Simulation summary

With r2SCAN+rVV10, we obtain for single Re atom on defective monolayer h-BN (free-standing, single N vacancy) (deposited from above, final relaxed position, 71 atoms in the periodic sheet) a highest filled level relative to the vacuum (on the atom's side) of -4.34 eV and a lowest empty level relative to the vacuum (on the atom's side) of -2.86 eV. Calculations on the polar Pca2₁ phase of ZrO2 with 6.25 cat.% Gd and compensating vacancies on 1.56% of O sites ((111) film, 0% biaxial strain, Zr30Gd2O63 SQS cell, homogeneous polarization switching via the tetragonal phase) with r2SCAN+rVV10 yield a mean travel of the anions relative to the cations of 0.522 Å and an effective charge of an anion over its travel of -1.99 e. With GGA-PBEsol, we obtain for B in bcc W at the Σ = 3 symmetric tilt boundary, GB plane (112), rotation axis [1-10] (one solute per 0.74 nm² of boundary area) (remark: only its sign in r2SCAN was checked against measurements) a Rice-Wang change in the work of separation per solute atom (negative if embrittling) (solute at its most stable site on either fracture surface) of -1.02 eV. Calculations on surface-bound Al(C2H5)3I on aluminum-terminated Al3Ta(110) with rev-vdW-DF2 yield a shortest bond from adsorbate I to surface Al of 2.75 Å, a longest Al-C bond length within the adsorbate of 2.03 Å, a longest C-C bond length within the adsorbate of 1.54 Å and a Al-I bond length within the adsorbate of 2.85 Å. Calculations on the reaction [Si(OH)4] + C4H6O5 ⇌ [Si(C4H4O5)(OH)2(H2O)] + H2O in aqueous solution (ligand, in any protonation state: L-malate) with DLPNO-CCSD(T)/CBS//B3LYP-D4 plus ωB97M-V/SMD solvation with no outer waters (remark: not checked against measurements, and ωB97M-V/SMD's mean absolute error on binding constants is 8.1 log units) yield a log10 of the equilibrium constant at 25 °C of -4.5. Calculations on the gas-phase reaction Rh(CH2CHCH2)3 → Rh(CH2CHCH2) + CH2CHCH2CH2CHCH2 with r2SCAN+rVV10//PBE0-D3(BJ) (remark: the same calculation in ωB97M-V missed its lab check on main-group barriers; the saddle lies below the separated products) yield an activation enthalpy at 298 K (one step) of 117.1 kJ/mol. With scalar-relativistic r2SCAN, we obtain for an isolated pair of neutral He and Sc atoms (lowest electronic state found, spin-unrestricted) a net number of unpaired spins (0.05 Å apart) of 5, a net number of unpaired spins (0.07 Å apart) of 5, a net number of unpaired spins (0.1 Å apart) of 5, a net number of unpaired spins (0.125 Å apart) of 5, a net number of unpaired spins (0.15 Å apart) of 3 and a net number of unpaired spins (0.2 Å apart) of 3. With LAK ΔSCF on r2SCAN geometries, we obtain for a W atom (bonded to 1 O at 2.38 Å, 10 W at 2.67 to 3.18 Å and 1 Hf at 3.23 Å; in the electrode's outer plane) in a stack of monoclinic HfO2(010) between W(110) electrodes (remark: atoms' shifts narrowly missed their lab check; one small model of the interface) a core-level W 4f7/2 binding energy (from the Fermi level, calibrated to one measured line) of 30.86 eV and a core-level W 4f binding-energy shift (relative to the mean line inside the electrode) of -0.22 eV. With PBEsol ΔSCF on r2SCAN+rVV10 geometries, we obtain for an O atom (bonded to W) of intact adsorbed WOF4 on α-cristobalite SiO2(101) with 4.9 Q³ silanols/nm² (0.61 nm⁻² coverage) (remark: its lab check passed, but had no case like this) a core-level O 1s binding energy (from the vacuum level of the adsorbate-free surface, calibrated to one measured line) of 538.20 eV and a core-level O 1s binding-energy shift (relative to the substrate's own line) of 0.26 eV. Calculations on the etch step (*Si)2(*SiBr)SiBr + Br2(g) → (*Si)2SiBr2 + *SiBr2 (Br2 breaking the Si-Si dimer bond) on Si(100)-(2×1) surface with every surface dimer terminated by one Br per atom (lateral cell area of 1.18 nm²) with RPBE//r2SCAN+rVV10 (remark: r2SCAN+rVV10 missed its lab check on barriers; a ligand bridges two atoms, which the equation doesn't show; a lower path may exist) yield a reverse barrier of -0.10 eV. With optB88-vdW//rev-vdW-DF2, we obtain for Al(CH3)3 on Al/Co-terminated CoAl(110) (remark: the same calculation in rev-vdW-DF2 missed its lab check; some starts fell apart, so it may be short-lived) an adsorption energy (negative if bound) of -1.21 eV and a formation energy (against Al(s), CH4(g) and H2(g)) of 0.61 eV. Calculations on a Zn atom (bonded to 4 O; 2.64 Å from the defect) at interstitial H (charge -1; as a hydroxyl; nearest metals Zn at 2.4 Å, Zn at 2.4 Å, Zn at 2.6 Å, Zn at 2.6 Å and Zn at 2.7 Å) in amorphous Ga-Zn oxide (Ga:Zn = 1:5) with r²SCAN (remark: such values missed their lab check; a learned potential made the glass; metals trap two of the electrons, and in HSE06 such forms are almost never as stable as charge +1; includes a lasting rearrangement of the glass; the sign means little, as η is near 1) yield a quadrupole coupling C_Q of ⁶⁷Zn of 25.1 MHz and a field-gradient asymmetry η of 0.96. With r²SCAN, we obtain for an O atom (bonded to 1 Ga and 3 Zn; 3.92 Å from the defect) at interstitial H (charge -1; as H on metal; nearest metals Zn at 1.7 Å, Zn at 1.7 Å, Zn at 2.9 Å, Ga at 3.0 Å and Zn at 3.3 Å) in amorphous In-Ga-Zn-O (In:Ga:Zn = 1:3:6) (remark: not checked against measurements; a learned potential made the glass; usually not the lowest form at this charge; includes a lasting rearrangement of the glass; without the cell's charged background, about 0.2 eV higher per unit of positive charge; with the core hole its sign may differ) an initial-state O 1s binding-energy shift (relative to its element's mean in the defect-free film) of -0.05 eV and an initial-state O 1s binding-energy shift (relative to the same atom without the defect) of -0.14 eV. Calculations on the unimolecular decomposition of InFBr(g) to InBr(g) and F(g) with B2GP-PLYP-D3(BJ)//ωB97X-D3(BJ) (remark: not checked against measurements) yield a bond dissociation energy at 0 K of 2.66 eV. With GGA-PBEsol, we obtain for SrTiO3 (perovskite, 4 f.u. cell, 3 Ba in place of Sr) (lowest arrangement found, (001) film at 0% biaxial strain, space group Pm, pseudocubic axes a ≤ b) (remark: not checked against measurements; for one orientation of the dopants; omits the quantum motion that keeps real SrTiO3 non-polar; includes local shifts around the defects) a mean polar displacement of Ti along a of 0.090 Å, a mean polar displacement of Ti along b of 0.090 Å and a mean polar displacement of Ti along c of 0.088 Å. Calculations on the Hf–vacancy pair moving on the Al sublattice in 2H-aluminum nitride (path: the lowest for long-range travel, charge -2) with GGA-PBEsol (remark: not checked against measurements) yield a migration barrier of 2.78 eV. Calculations on the oxygen-transfer redox reaction Ru(C6H6)(g) + N2O(g) → RuO(C6H6)(g) + N2(g) with CCSD(T)//ωB97X-D3(BJ) (ωB97X-V for some structures) (remark: the same calculation in ωB97M-V missed its lab check on transition metals' reaction enthalpies) yield a reaction enthalpy at 298 K of -381.8 kJ/mol. Calculations on MoIr3 [No. 194] (r²SCAN geometry) with LAK + Boltzmann transport with a constant relaxation time (remark: the same calculation in r2SCAN missed its lab check on Hall coefficients for a constant mean free path; a component's sign depends on the scattering that is assumed) yield an ordinary weak-field Hall coefficient at 295 K (negative if electron-like) (field along a) of 1.86 ×10⁻¹⁰ m³/C, an ordinary weak-field Hall coefficient at 295 K (negative if electron-like) (field along c) of 3.74 ×10⁻¹⁰ m³/C and an ordinary weak-field Hall coefficient at 295 K (negative if electron-like) (averaged over directions) of 2.49 ×10⁻¹⁰ m³/C. Calculations on an isolated pair of neutral Ba and Re atoms (lowest electronic state found, relative to the separate atoms) with scalar-relativistic ωB97M-V (remark: not checked against measurements; lacks spin-orbit coupling, which matters here) yield an interaction energy (2 Å apart) of 2.442 eV, an interaction energy (2.2 Å apart) of 0.395 eV and an interaction energy (2.4 Å apart) of -0.177 eV. Calculations on HCl adsorbed on the bare a-InGaZnO4 surface (a = amorphous) (adsorbed without dissociation, 0.86/nm²) with r2SCAN+rVV10 (remark: one small patch, and a learned potential made the glass; at best metastable, as a reacted form is lower in r2SCAN+rVV10) yield a net Bader charge on the adsorbate of -0.06 e and a vacuum level shift on adsorption of 0.43 eV. With PBE0-D3(BJ)/SMD//B3LYP-D4 with no outer waters, we obtain for the aqueous conversion of [B(C4H4O6)(OH)2]⁻ (tetrahedral, singlet, ligand bound by 1 alcohol O and 1 carboxyl O, protonated at alcohol O and carboxyl O) to [B(C4H3O6)(OH)(H2O)]⁻ (tetrahedral, singlet, ligand bound by 1 alcohol O and 1 carboxyl O, protonated at alcohol O) (balanced by liquid water; ligand, in any protonation state: L-tartrate) (remark: not checked against measurements) a standard Gibbs energy change at 25 °C of 5.8 kJ/mol. With r²SCAN, we obtain for Mg/Ge co-substituted wurtzite GaN with cation-site fractions of 12.5% Mg and 12.5% Ge (cell and ions relaxed to zero stress, one Ga36Mg6Ge6N48 SQS cell, single ferroelectric domain) (remark: the same calculation in r2SCAN+rVV10 missed its lab check) a piezoelectric constant d33 of 3.0 pm/V, a piezoelectric constant d31 of -1.5 pm/V, a piezoelectric constant d15 of -3.1 pm/V and a piezoelectric constant d33,f of a clamped film (along c) of 2.23 pm/V. With optB88-vdW//rev-vdW-DF2, we obtain for the reaction SiH2Cl2* → SiHCl2* + H* on Co/Si-terminated CoSi(100) (remark: the same calculation in rev-vdW-DF2 missed its lab check; it probably has a faster way to split) an activation barrier from the adsorbed reactant of 0.33 eV and an energy of the transition state relative to the gas-phase reactant of -1.28 eV. With r2SCAN with a full core hole, we obtain for an O atom (neighbours Zn at 1.95 Å (which has 3 O), Zn at 1.98 Å (4 O), In at 2.09 Å (5 O), In at 2.13 Å (6 O); 2.78 Å from the defect) at an O vacancy (charge 0; the missing O was bonded to 2 In and 2 Zn; nearest metals Zn at 1.6 Å, In at 2.0 Å, Zn at 2.2 Å, In at 2.6 Å and Zn at 2.7 Å) in indium zinc oxide (amorphous, 1 In per 3 Zn) (spectrum broadened by 1 eV, photon energies calibrated using the experimental ZnO peak) (remark: not checked against measurements; a learned potential made the glass; it may ionize in a larger cell) a peak cross-section of the O K-edge absorption (1st of 2 peaks) of 0.76 Mb and a peak cross-section of the O K-edge absorption (2nd of 2 peaks) of 1.11 Mb.